Crystal & Space group & Case & Theory & Remark & Result \\
\hline
zinc monosulfide & F-43m, No. 216 & under [100] uniaxial tensile stress & RPBE & past the first instability in r2SCAN & true stress at 32.5% tensile strain 20.9 GPa; true stress at 35% tensile strain 22.0 GPa; true stress at 37.5% tensile strain 22.9 GPa; true stress at 40% tensile strain 23.7 GPa; true stress at 42.5% tensile strain 24.2 GPa; true stress at 45% tensile strain 24.6 GPa \\
zirconium(IV) silicate & I4$_{1}$/amd, No. 141 & palladium substituting for silicon, dopant-favourable growth limit, (Δμ_Pd, Δμ_Si) = (-0.08, -7.11) eV with respect to the elements & r²SCAN with HSE06 band edges & not converged with the cell's size; not checked against measurements & formation energy (charge +2, Fermi level at VBM) 2.44 eV; formation energy (charge +1, Fermi level at VBM) 2.82 eV; formation energy (charge 0, Fermi level at VBM) 4.25 eV; formation energy (charge -1, Fermi level at VBM) 6.63 eV; formation energy (charge -2, Fermi level at VBM) 10.28 eV; formation energy (charge -3, Fermi level at VBM) 15.15 eV \\
layered hexagonal AlN co-doped with 8.33 cat% Sr and 8.33 cat% Si, held flat & - & zero stress, one Al$_{40}$Sr$_{4}$Si$_{4}$N$_{48}$ special quasirandom structure (SQS) & r²SCAN+rVV10 & - & mean atomic charge of Al from Bader analysis 2.51 e; mean atomic charge of Sr from Bader analysis 1.36 e; mean atomic charge of Si from Bader analysis 3.12 e; mean atomic charge of N from Bader analysis -2.46 e \\
H diffusion along the coincidence interface of Mo(001) with TiN(001) & - & domain-matched at 8:9 surface unit cells, 45° twist, TiN carrying strains of -0.7% and -0.7% & RPBE & the same calculation in r2SCAN missed its lab check; an idealized interface & interstitial H migration energy along [010] 0.47 eV; interstitial H migration energy along [-100] 0.47 eV \\
quartz (silicon(IV) oxide) & P3$_{2}$21, No. 154 & boron substituting for silicon neighboring lithium in an interstitial position, q = -1, S = 1/2, approximately C1 symmetry & HSE06 & this charge is never the stable one & net unpaired spin on all boron atoms combined 0.00 electrons; net unpaired spin on all lithium atoms combined 0.19 electrons; net unpaired spin on all oxygen atoms combined 0.39 electrons; net unpaired spin on all silicon atoms combined 0.43 electrons \\
m-hafnium(IV) oxide & - & fluorine substituting for oxygen neighboring lanthanum substituting for hafnium, charge -1, spin 1/2, on the O site with 3 Hf at a mean 2.08 Å, about C1 symmetry, nucleus: Hf with 7 O at 2.05 to 2.23 Å, 3.36 Å from the atom with the most spin & PBEsol on HSE06 geometries & hardly checked against measurements for such a metal; this charge is never the stable one; the orbital term is left out, and may be large; the isotropic part lacks core polarization & A$_{iso}$(¹⁷⁷Hf) 16.1 MHz; dipolar ¹⁷⁷Hf hyperfine coupling constant T (A∥ = a$_{iso}$ + 2T) -1.13 MHz \\
α-diarsenic triselenide & - & beryllium substituting for arsenic, 4e site, 3 × Se at avg. 2.42 Å, all Δμ = 0 vs. the pure elements & r²SCAN+rVV10 with HSE06 band edges & not checked against measurements & formation energy (E$_{F}$ = E$_{g}$/2) -0.53 eV; ground-state defect charge for E$_{F}$ − E$_{V}$ = E$_{g}$/2 -1 e \\
post-reaction complex of the ligand exchange SiHCl(CH$_{3}$)$_{2}$ + Al(CH$_{3}$)$_{3}$ → SiH(CH$_{3}$)$_{3}$ + Al(CH$_{3}$)$_{2}$Cl in the gas phase & - & calculated as a singlet & ωB97X-D3(BJ) & - & d(Si–Cl) for the bond broken by the reaction 3.63 Å; MBO of the Si–Cl bond that breaks in the reaction 0.03; d(Al–C) for the bond broken by the reaction 3.65 Å; MBO of the Al–C bond that breaks in the reaction 0.00; distance between the Si and C atoms that become bonded in the reaction 1.86 Å; Si-C Mayer bond order (bond formed by the reaction) 1.16 \\